Simulation summary

When the (10-14) surface plane of trigonal dititanium carbide [R-3m, rhombohedral] (Ti2C-terminated, with Ti2C beneath) is calculated with DFT (r2SCAN), the Δz of surface C (positive away from the slab center) is 0.07 Å.